DFT results

Sr4BaS5 in I4/mmm
functional: WC
E_f: -2.34 eV per atom

FrRbNa2OBr2 in I4mm
functional: r²SCAN
E_f: -1.66 eV per atom

Mg2Ge2P3N in C2
functional: LDA
remark: doubtful: it includes the strain energy of another functional's geometry
E_f: -0.38 eV per atom

InAl5P3Bi3 in P3m1
functional: LAK
remark: doubtful: it includes the strain energy of another functional's geometry
E_f: -0.13 eV per atom